Computed values

crystal, case, functional, result
metathesis reaction ZrCl4 + SiF4 → ZrCl3F + SiClF3 in the gas phase, -, ωB97M-V//ωB97X-D3(BJ), Eckart transmission coefficient for the highest-energy transition state at 100 °C 1; Eckart transmission coefficient for the highest-energy transition state at 200 °C 1; Eckart transmission coefficient for the highest-energy transition state at 300 °C 1; Eckart transmission coefficient for the highest-energy transition state at 400 °C 1
gas-phase protolysis Pt(acac)2 + HN(CH3)2 → Pt(N(CH3)2)(acac) + Hacac, "Hacac: acetylacetone (enol), acac: acetylacetonate", ωB97M-V//ωB97X-D3(BJ), Eckart transmission coefficient for the highest-energy transition state at 100 °C 1; Eckart transmission coefficient for the highest-energy transition state at 200 °C 1; Eckart transmission coefficient for the highest-energy transition state at 300 °C 1; Eckart transmission coefficient for the highest-energy transition state at 400 °C 1
gas-phase proton-transfer reaction SnH2(CH3)2 + H2 → SnH3(CH3) + CH4, -, ωB97M-V//ωB97X-D3(BJ), Eckart transmission coefficient for the highest-energy transition state at 100 °C 360; Eckart transmission coefficient for the highest-energy transition state at 200 °C 9; Eckart transmission coefficient for the highest-energy transition state at 300 °C 3.5; Eckart transmission coefficient for the highest-energy transition state at 400 °C 2.3
gas-phase proton-transfer reaction Ti(OH)Cl3 + H2O → Ti(OH)2Cl2 + HCl, -, ωB97M-V//ωB97X-D3(BJ), Eckart transmission coefficient for the highest-energy transition state at 100 °C 1.6; Eckart transmission coefficient for the highest-energy transition state at 200 °C 1.3; Eckart transmission coefficient for the highest-energy transition state at 300 °C 1.2; Eckart transmission coefficient for the highest-energy transition state at 400 °C 1.2
metathesis reaction Al(CH3)2Cl + TiCl4 → Al(CH3)Cl2 + Ti(CH3)Cl3 in the gas phase, -, ωB97M-V//ωB97X-D3(BJ), Eckart transmission coefficient for the highest-energy transition state at 100 °C 1; Eckart transmission coefficient for the highest-energy transition state at 200 °C 1; Eckart transmission coefficient for the highest-energy transition state at 300 °C 1; Eckart transmission coefficient for the highest-energy transition state at 400 °C 1
gas-phase proton-transfer reaction W(CH3O)Br4 + CH3OH → W(CH3O)2Br3 + HBr, -, ωB97M-V//ωB97X-D3(BJ), Eckart transmission coefficient for the highest-energy transition state at 100 °C 1; Eckart transmission coefficient for the highest-energy transition state at 200 °C 1; Eckart transmission coefficient for the highest-energy transition state at 300 °C 1; Eckart transmission coefficient for the highest-energy transition state at 400 °C 1
gas-phase ligand exchange Rh(MeCp)(chd) + AlCl3 → Rh(chd)Cl + Al(MeCp)Cl2, "chd: 1,3-cyclohexadiene", ωB97M-V//ωB97X-D3(BJ), Eckart transmission coefficient for the highest-energy transition state at 100 °C 1; Eckart transmission coefficient for the highest-energy transition state at 200 °C 1; Eckart transmission coefficient for the highest-energy transition state at 300 °C 1; Eckart transmission coefficient for the highest-energy transition state at 400 °C 1
gas-phase proton-transfer reaction SiH2INH2 + NH3 → SiH2(NH2)2 + HI, -, ωB97M-V//ωB97X-D3(BJ), Eckart transmission coefficient for the highest-energy transition state at 100 °C 1; Eckart transmission coefficient for the highest-energy transition state at 200 °C 1; Eckart transmission coefficient for the highest-energy transition state at 300 °C 1; Eckart transmission coefficient for the highest-energy transition state at 400 °C 1
the gas-phase protolysis SiH(CH3)3 + PH3 → CH3Si(CH3)2PH2 + H2, -, ωB97M-V//ωB97X-D3(BJ), Eckart transmission coefficient for the highest-energy transition state at 100 °C 12; Eckart transmission coefficient for the highest-energy transition state at 200 °C 3.4; Eckart transmission coefficient for the highest-energy transition state at 300 °C 2.1; Eckart transmission coefficient for the highest-energy transition state at 400 °C 1.7
gas-phase proton-transfer reaction BCl(OH)2 + H2O → B(OH)3 + HCl, -, ωB97M-V//ωB97X-D3(BJ), Eckart transmission coefficient for the highest-energy transition state at 100 °C 1.2; Eckart transmission coefficient for the highest-energy transition state at 200 °C 1.1; Eckart transmission coefficient for the highest-energy transition state at 300 °C 1.1; Eckart transmission coefficient for the highest-energy transition state at 400 °C 1
the gas-phase protolysis WHF5 + H2 → WH2F4 + HF, -, ωB97M-V//ωB97X-D3(BJ), Eckart transmission coefficient for the highest-energy transition state at 100 °C 2; Eckart transmission coefficient for the highest-energy transition state at 200 °C 1.5; Eckart transmission coefficient for the highest-energy transition state at 300 °C 1.3; Eckart transmission coefficient for the highest-energy transition state at 400 °C 1.2
the gas-phase oxidative addition Ir(C2H4)Cp + CH4 → IrH(C2H4)(CH3)Cp, -, ωB97M-V//ωB97X-D3(BJ), Eckart transmission coefficient for the highest-energy transition state at 100 °C 1; Eckart transmission coefficient for the highest-energy transition state at 200 °C 1; Eckart transmission coefficient for the highest-energy transition state at 300 °C 1; Eckart transmission coefficient for the highest-energy transition state at 400 °C 1
gas-phase ligand transfer Cu(acac)2 + SiCl4 -> Cu(acac)Cl + SiCl3OC(CH3)(CHC(CH3)(O)), acac: acetylacetonate, ωB97M-V//ωB97X-D3(BJ), Eckart transmission coefficient for the highest-energy transition state at 100 °C 1; Eckart transmission coefficient for the highest-energy transition state at 200 °C 1; Eckart transmission coefficient for the highest-energy transition state at 300 °C 1; Eckart transmission coefficient for the highest-energy transition state at 400 °C 1
metathesis reaction TaI5 + SiH(CH3)3 → TaHI4 + SiI(CH3)3 in the gas phase, -, ωB97M-V//ωB97X-D3(BJ), Eckart transmission coefficient for the highest-energy transition state at 100 °C 1; Eckart transmission coefficient for the highest-energy transition state at 200 °C 1; Eckart transmission coefficient for the highest-energy transition state at 300 °C 1; Eckart transmission coefficient for the highest-energy transition state at 400 °C 1
gas-phase reaction Ru(C2H5)Cp(CO)2 + SiH(OSiH3)3 → RuH(C2H5)(CO)2 + Si(OSiH3)3(cyclo[CHCHCHCHCH]), second reactant: a molecular model of a hydride; surface modeled: silica, ωB97M-V//ωB97X-D3(BJ), Eckart transmission coefficient for the highest-energy transition state at 100 °C 1; Eckart transmission coefficient for the highest-energy transition state at 200 °C 1; Eckart transmission coefficient for the highest-energy transition state at 300 °C 1; Eckart transmission coefficient for the highest-energy transition state at 400 °C 1
gas-phase reaction of Mo(C6H6)(CO)2 with CH3OH giving the oxidative-addition product MoH(C6H6)(CH3O)(CO)2, -, ωB97M-V//ωB97X-D3(BJ), Eckart transmission coefficient for the highest-energy transition state at 100 °C 2.1; Eckart transmission coefficient for the highest-energy transition state at 200 °C 1.6; Eckart transmission coefficient for the highest-energy transition state at 300 °C 1.4; Eckart transmission coefficient for the highest-energy transition state at 400 °C 1.2
the gas-phase ligand exchange SiH(CH3)2(N(CH3)2) + BH3 → SiH2(CH3)(N(CH3)2) + BH2CH3, -, ωB97M-V//ωB97X-D3(BJ), Eckart transmission coefficient for the highest-energy transition state at 100 °C 1.1; Eckart transmission coefficient for the highest-energy transition state at 200 °C 1; Eckart transmission coefficient for the highest-energy transition state at 300 °C 1; Eckart transmission coefficient for the highest-energy transition state at 400 °C 1
the gas-phase abstraction Rh(EtCp)(chd) + OH → Rh(cyclo[CH2CHCHCHCHCH])(EtCp) + H2O, "chd: 1,3-cyclohexadiene", ωB97M-V//ωB97X-D3(BJ), Eckart transmission coefficient for the highest-energy transition state at 100 °C 1; Eckart transmission coefficient for the highest-energy transition state at 200 °C 1; Eckart transmission coefficient for the highest-energy transition state at 300 °C 1; Eckart transmission coefficient for the highest-energy transition state at 400 °C 1
gas-phase proton-transfer reaction SiCl4 + (CH3)2NNH2 → SiCl3NHN(CH3)2 + HCl, -, ωB97M-V//ωB97X-D3(BJ), Eckart transmission coefficient for the highest-energy transition state at 100 °C 1; Eckart transmission coefficient for the highest-energy transition state at 200 °C 1; Eckart transmission coefficient for the highest-energy transition state at 300 °C 1; Eckart transmission coefficient for the highest-energy transition state at 400 °C 1
gas-phase proton-transfer reaction TiCl4 + HBr → TiBrCl3 + HCl, -, ωB97M-V//ωB97X-D3(BJ), Eckart transmission coefficient for the highest-energy transition state at 100 °C 1.2; Eckart transmission coefficient for the highest-energy transition state at 200 °C 1.1; Eckart transmission coefficient for the highest-energy transition state at 300 °C 1.1; Eckart transmission coefficient for the highest-energy transition state at 400 °C 1
reaction WOF4 + (CH3)3CNH2 → WO((CH3)3CNH)F3 + HF in the gas phase, -, ωB97M-V//ωB97X-D3(BJ), Eckart transmission coefficient for the highest-energy transition state at 100 °C 1; Eckart transmission coefficient for the highest-energy transition state at 200 °C 1; Eckart transmission coefficient for the highest-energy transition state at 300 °C 1; Eckart transmission coefficient for the highest-energy transition state at 400 °C 1
gas-phase proton-transfer reaction MoBr4 + H2O2 → Mo(OOH)Br3 + HBr, -, ωB97M-V//ωB97X-D3(BJ), Eckart transmission coefficient for the highest-energy transition state at 100 °C 1.4; Eckart transmission coefficient for the highest-energy transition state at 200 °C 1.3; Eckart transmission coefficient for the highest-energy transition state at 300 °C 1.2; Eckart transmission coefficient for the highest-energy transition state at 400 °C 1.1
gas-phase ligand exchange Ir(acac)3 + AlH3 → IrH(acac)2 + AlH2(acac), acac: acetylacetonate, ωB97M-V//ωB97X-D3(BJ), Eckart transmission coefficient for the highest-energy transition state at 100 °C 1; Eckart transmission coefficient for the highest-energy transition state at 200 °C 1; Eckart transmission coefficient for the highest-energy transition state at 300 °C 1; Eckart transmission coefficient for the highest-energy transition state at 400 °C 1
vapor-phase SiHCl insertion into a bond of SiCl4 producing SiHCl2SiCl3, -, ωB97M-V//ωB97X-D3(BJ), Eckart transmission coefficient for the highest-energy transition state at 100 °C 1; Eckart transmission coefficient for the highest-energy transition state at 200 °C 1; Eckart transmission coefficient for the highest-energy transition state at 300 °C 1; Eckart transmission coefficient for the highest-energy transition state at 400 °C 1
the gas-phase abstraction SiF4 + GeH3 → SiF3 + GeH3F, -, ωB97M-V//ωB97X-D3(BJ), Eckart transmission coefficient for the highest-energy transition state at 100 °C 1; Eckart transmission coefficient for the highest-energy transition state at 200 °C 1; Eckart transmission coefficient for the highest-energy transition state at 300 °C 1; Eckart transmission coefficient for the highest-energy transition state at 400 °C 1
gas-phase protolysis of Si(CH3)2(N(CH3)2)(OH) with H2O to Si(CH3)(N(CH3)2)(OH)2 + CH4, -, ωB97M-V//ωB97X-D3(BJ), Eckart transmission coefficient for the highest-energy transition state at 100 °C 3.7; Eckart transmission coefficient for the highest-energy transition state at 200 °C 2.1; Eckart transmission coefficient for the highest-energy transition state at 300 °C 1.6; Eckart transmission coefficient for the highest-energy transition state at 400 °C 1.4
metathesis reaction RhF6 + SiCl4 → RhClF5 + SiCl3F in the gas phase, -, ωB97M-V//ωB97X-D3(BJ), Eckart transmission coefficient for the highest-energy transition state at 100 °C 1; Eckart transmission coefficient for the highest-energy transition state at 200 °C 1; Eckart transmission coefficient for the highest-energy transition state at 300 °C 1; Eckart transmission coefficient for the highest-energy transition state at 400 °C 1
the gas-phase ligand exchange BH2Br + SiH4 → BH3 + SiH3Br, -, ωB97M-V//ωB97X-D3(BJ), Eckart transmission coefficient for the highest-energy transition state at 100 °C 1.1; Eckart transmission coefficient for the highest-energy transition state at 200 °C 1; Eckart transmission coefficient for the highest-energy transition state at 300 °C 1; Eckart transmission coefficient for the highest-energy transition state at 400 °C 1
gas-phase protolysis MoCp2Cl2 + HI → MoCpCl2I + CpH, -, ωB97M-V//ωB97X-D3(BJ), "κ(Eckart, 100 °C) at the highest triplet-path TS 2.3; κ(Eckart, 200 °C) at the highest triplet-path TS 1.7; κ(Eckart, 300 °C) at the highest triplet-path TS 1.4; κ(Eckart, 400 °C) at the highest triplet-path TS 1.3"
gas-phase reaction HfCp2Cl2 + SiH(OSiH3)3 → HfHCpCl2 + Si(OSiH3)3(cyclo[CHCHCHCHCH]), second reactant: a molecular model of a hydride; surface modeled: silica, ωB97M-V//ωB97X-D3(BJ), Eckart transmission coefficient for the highest-energy transition state at 100 °C 1; Eckart transmission coefficient for the highest-energy transition state at 200 °C 1; Eckart transmission coefficient for the highest-energy transition state at 300 °C 1; Eckart transmission coefficient for the highest-energy transition state at 400 °C 1
gas-phase proton-transfer reaction In(CH3)(NH2)2 + NH3 → In(NH2)3 + CH4, -, ωB97M-V//ωB97X-D3(BJ), Eckart transmission coefficient for the highest-energy transition state at 100 °C 9.7; Eckart transmission coefficient for the highest-energy transition state at 200 °C 3.4; Eckart transmission coefficient for the highest-energy transition state at 300 °C 2.2; Eckart transmission coefficient for the highest-energy transition state at 400 °C 1.7
gas-phase abstraction Mo(PhEt)2 + CH3 → Mo(cyclo[C(CHCH3)CHCHCHCHCH])(PhEt) + CH4, PhEt: ethylbenzene, ωB97M-V//ωB97X-D3(BJ), Eckart transmission coefficient for the highest-energy transition state at 100 °C 10; Eckart transmission coefficient for the highest-energy transition state at 200 °C 3.8; Eckart transmission coefficient for the highest-energy transition state at 300 °C 2.4; Eckart transmission coefficient for the highest-energy transition state at 400 °C 1.9